CaGa2HfO6 (R-3), at 3 GPa by HSE06@PBE -> calculated VBM–CBM gap 5.6 eV